[PBEsol ΔSCF on r2SCAN+rVV10 geometries] aminated m-HfO₂(001) with 3.8 bridging NH₂/nm² and 3.8 bridging OH/nm², surface Hf atom (bonded to 5 O and N, and to O of the adsorbate; 1.2 Å below the adsorbate-free surface's top heavy atom; one of 2 alike) beside reacted acetylacetone (enol) (split into C5H7O2 (on Hf) and H (on N)), coverage 0.95 per nm² (remark: its lab check passed, but had no case like this; the surface is metastable, as it has a lower form; other products may be lower; less sure for a transition metal in a compound): XPS chemical shift of Hf 4f7/2 from the substrate component = -0.09 eV